Calculated properties

crystal, case, functional, (0/1−) acceptor level above the valence band [eV], (0/1−) acceptor level below the conduction band [eV]
ZrCuSiAs-type LaZnAsO, magnesium-for-lanthanum substitution, HSE06, 0.01, 1.29